| compound | space group | theory | formation energy [eV atom⁻¹] |
|---|---|---|---|
| AlPt4Y | P63mc | DFT (r2SCAN) | -1.03 |
| Ni5Si2Te8 | R-3m | DFT (r2SCAN) | -0.24 |